DFT results

one added water molecule (whole or as two hydroxyls) in amorphous In-Ga oxide (In:Ga = 1:1), at a site beside a void where it rests at charge 0 as two hydroxyls, with O bonded to Ga at 1.86 Å, In at 2.14 Å, and O bonded to Ga at 2.01 Å, In at 2.41 Å, In at 2.60 Å, Fermi level at the conduction band minimum, against water vapour / r2SCAN (remark: a learned potential made the glass; not checked against measurements, and a related check on crystals missed; without dispersion; one site in one model) / formation energy (charge 0): -0.73 eV
self-trapped holes (a peroxide at charge +2) in amorphous Ga-Zn oxide (Ga:Zn = 2:1), on atoms within a few Å of an O site at the top of the valence band, originally bonded to Ga at 1.85 Å, Zn at 1.91 Å, Zn at 1.94 Å, Fermi level at the conduction band minimum, against the perfect film / r2SCAN (remark: a learned potential made the glass; not checked against measurements, and a related check on crystals missed; one site in one model; the holes would rather be in the valence band) / formation energy (charge +2): 4.91 eV
Cl_O in low-density a-InGaZnO4 (5.53 g/cm³), E_F at the CB minimum, chemical potentials set to half the Cl2 and O2 energies, oxygen site previously 1.85 Å from Ga, 1.93 Å from Zn and 2.14 Å from In / HSE06 (remark: a learned potential made the glass; not checked against measurements; one site in one model; the ion has left its site, so it's more like an interstitial near a neutral vacancy; includes a lasting rearrangement of the glass) / formation energy (charge -1): 1.60 eV
SiF2I adsorbed on Si-terminated PtSi(011) (axes b < a < c) / r²SCAN+rVV10//rev-vdW-DF2 (remark: the same calculation in rev-vdW-DF2 missed its lab check) / formation energy (against HF(g), SiH4(g), HI(g) and H2(g)): -4.50 eV
CH2CH(C)O adsorbed on Rh(211) / r²SCAN+rVV10//rev-vdW-DF2 (remark: the same calculation in rev-vdW-DF2 missed its lab check; the slab's lower magnetic state isn't used) / formation energy (against CH4(g), H2O(g) and H2(g)): 3.23 eV
CH2CC/ε-TaN(10-11) (N-terminated surface) / rev-vdW-DF2 (remark: this method missed its lab check) / formation energy (against CH4(g) and H2(g)): 2.44 eV
MoCl on β-Mo2N(001) with both Mo and N atoms in the terminating layer / RPBE//rev-vdW-DF2 (remark: the same calculation in rev-vdW-DF2 missed its lab check) / formation energy (against Mo(s), HCl(g) and H2(g)): -0.08 eV
cyclo[CH(SiH2)CHCHCHCH] adsorbed on Co/Si-terminated CoSi2(110) / optB88-vdW//rev-vdW-DF2 (remark: the same calculation in rev-vdW-DF2 missed its lab check) / formation energy (against SiH4(g), CH4(g) and H2(g)): 4.16 eV
CCHCH(O)CHCC_ads on ruthenium (10-11) / RPBE//rev-vdW-DF2 (remark: the same calculation in rev-vdW-DF2 missed its lab check) / formation energy (against CH4(g), H2O(g) and H2(g)): 8.14 eV
CH3C(C)CH* on Si-terminated TaSi2(10-12) / r²SCAN+rVV10//rev-vdW-DF2 (remark: the same calculation in rev-vdW-DF2 missed its lab check) / formation energy (against CH4(g) and H2(g)): 3.44 eV
CCHCHCHCCC(ads) on CoAl(110) with Al/Co termination / rev-vdW-DF2 (remark: this method missed its lab check) / formation energy (against CH4(g) and H2(g)): 8.83 eV
H/NiAl(110) (Al/Ni termination, Cl precoverage 7.5 nm⁻²), lateral cell area: 0.94 nm² / rev-vdW-DF2 (remark: this method missed its lab check on clean surfaces) / formation energy (against H2(g)): -0.33 eV / change in adsorption energy from the clean surface (positive if weaker): -0.02 eV
N dopant at the O site of amorphous In-Zn-O with cation ratio In:Zn = 1:1, O site, originally CN = 3 with r(O–Zn) = 1.86, 1.88 Å and r(O–In) = 2.07 Å, E_C − E_F = 0, w.r.t. ½N2 and ½O2 / HSE06 (relaxed in HSE06) (remark: a learned potential made the glass; not checked against measurements, and a related check on crystals missed; one site in one model) / formation energy (charge +1): 5.17 eV / formation energy (charge 0): 4.32 eV
a-In-Ga-O (In:Ga = 3:1) containing an O_i defect, Fermi energy at the conduction band edge, ½O2 reference, site relaxing to an O–O peroxide dimer in the 0 charge state, with Ga at 1.95 Å and In at 2.22 Å on one end, Ga at 1.93 Å and In at 2.33 Å on the other / r2SCAN (remark: a learned potential made the glass; not checked against measurements, and a related check on crystals missed; one site in one model) / formation energy (charge 0): 0.97 eV / formation energy (charge -2): 0.13 eV
cyclo[C(CCH)CCHCHCHCH] adsorbed on Mo(110) precovered with 10.7 O per nm², 1.12 nm² cell / optB88-vdW//rev-vdW-DF2 (remark: the same calculation in rev-vdW-DF2 missed its lab check on clean surfaces; the layer rearranges into a higher form than its reference, and a lower one may exist; the layer has a lower arrangement that the search missed) / formation energy (against CH4(g) and H2(g)): 8.11 eV / change in adsorption energy from the clean surface (positive if weaker): 1.66 eV
ring-C6 adsorbed on Si-terminated tetragonal MoSi2(112), ring-C6: a ring of bare carbon atoms / rev-vdW-DF2 (remark: this method missed its lab check; a pose that displaces a surface atom is lower) / formation energy (against CH4(g) and H2(g)): 11.98 eV
substitutional F at the O site in a-InGaZnO with In:Ga:Zn = 3:1:1, O site with original O–In bond lengths of 2.10, 2.18, 2.23 and 2.40 Å, E_F at the CBM, referenced to ½F2 and ½O2 / DD-PBE0 (remark: a learned potential made the glass; not checked against measurements; one site in one model) / formation energy (charge +1): -0.57 eV / formation energy (charge -1): 1.27 eV
CHCN* on Al-terminated RuAl(100) / RPBE//rev-vdW-DF2 (remark: the same calculation in rev-vdW-DF2 missed its lab check) / formation energy (against CH4(g), NH3(g) and H2(g)): 3.39 eV
CH3CH2CH2C_ads on nickel (111) / RPBE//rev-vdW-DF2 (remark: the same calculation in rev-vdW-DF2 missed its lab check) / formation energy (against CH4(g) and H2(g)): 3.65 eV
SiHI adsorbed on Si-terminated Mo5Si3(110) / r²SCAN+rVV10//rev-vdW-DF2 (remark: the same calculation in rev-vdW-DF2 missed its lab check) / formation energy (against SiH4(g), HI(g) and H2(g)): -1.89 eV
AlH(CH3)(ads) on Al3Sc(111) with Al/Sc termination / rev-vdW-DF2 (remark: this method missed its lab check; some starts fell apart, so it may be short-lived) / formation energy (against Al(s) and CH4(g)): -0.32 eV
CH2NC on δ-Ni2Si(100), Ni-terminated, in the b < a < c axis setting / r²SCAN+rVV10//rev-vdW-DF2 (remark: the same calculation in rev-vdW-DF2 missed its lab check) / formation energy (against CH4(g), NH3(g) and H2(g)): 3.60 eV
CH3NCHO_ads on copper (111) / RPBE//rev-vdW-DF2 (remark: the same calculation in rev-vdW-DF2 missed its lab check) / formation energy (against CH4(g), NH3(g), H2O(g) and H2(g)): 3.45 eV
a-In-Zn-O (In:Zn = 5:1) containing an O_i defect, at a site where it rests at charge 0 as a peroxide ion, with O bonded to In at 2.19 Å, In at 2.20 Å, In at 2.64 Å, and O bonded to In at 2.13 Å, In at 2.29 Å, Fermi level at the conduction band minimum, against ½O2 / DD-PBE0 (remark: a learned potential made the glass; not checked against measurements, and a related check on crystals missed; one site in one model; includes a lasting rearrangement of the glass) / formation energy (charge 0): 0.71 eV
H interstitial near the amorphous Al2O3/amorphous InGa3Zn2O8 interface, on the a-InGa3Zn2O8 side, 0.1 Å from interface 2, bonds: 1 O at charge +1, 1 Ga and 1 In at charge -1, Fermi level at the valence band maximum of a-InGa3Zn2O8, chemical potential from H2 molecules / r2SCAN (remark: one site in one model; includes a wider rearrangement of the stack; not checked against measurements) / formation energy (charge +1): -2.53 eV
CHCHCCCHCHCC(ads) on IrAl(110) with Al/Ir termination / RPBE//rev-vdW-DF2 (remark: the same calculation in rev-vdW-DF2 missed its lab check) / formation energy (against CH4(g) and H2(g)): 12.57 eV
surface-bound SiHCl on (210)-oriented HfSi (silicon termination, axial lengths b < c < a) / RPBE//rev-vdW-DF2 (remark: the same calculation in rev-vdW-DF2 missed its lab check) / formation energy (against SiH4(g), HCl(g) and H2(g)): -1.10 eV
substitutional F at the O site in a-InGaZnO with In:Ga:Zn = 2:1:2, mean over sites, E_F = E_c, versus ½F2 and ½O2 / HSE06 (relaxed in HSE06) (remark: a learned potential made the glass; not checked against measurements; some sites trap no further electrons) / formation energy (charge +1): -0.94 eV
O vacancy near the interface of a Hf0.5Zr0.5O2 and SiO2 bilayer on Si(001), Hf0.5Zr0.5O2 outermost, 0.1 Å into the amorphous Hf0.5Zr0.5O2 from interface 3, the second interface of SiO2 with Hf0.5Zr0.5O2, at a site bonded to 1 Si + 1 Zr, Fermi level at the VBM of Si, against O2 molecules / HSE06 (remark: one site in one model; not checked against measurements) / formation energy (charge +1): 6.75 eV / formation energy (charge 0): 5.76 eV
SiCl* on Si-terminated Mo3Si(110) / RPBE//rev-vdW-DF2 (remark: the same calculation in rev-vdW-DF2 missed its lab check) / formation energy (against SiH4(g), HCl(g) and H2(g)): -1.09 eV
H interstitial near where Al2O3 meets the (0001) face of GaN, 1.3 Å into the GaN from interface 1, the Ga face, (0001), of GaN against Al2O3, bonded to 1 N at charge +1, bonded to 1 Ga at charge -1, Fermi level at the VBM of GaN, against H2 molecules / HSE06 (remark: one site in one model; the H stays a proton, with its electrons on the stack's own atoms; not checked against measurements) / formation energy (charge 0): 2.16 eV
interstitial O in amorphous In-Ga-Zn oxide (In:Ga:Zn = 5:1:6), at a site where it rests at charge 0 as a peroxide ion, with O bonded to Ga at 1.88 Å, Zn at 1.98 Å, and O bonded to Zn at 1.98 Å, Zn at 2.01 Å, Fermi level at the conduction band minimum, against ½O2 / r2SCAN (remark: a learned potential made the glass; not checked against measurements, and a related check on crystals missed; one site in one model; includes a lasting rearrangement of the glass) / formation energy (charge -2): -0.64 eV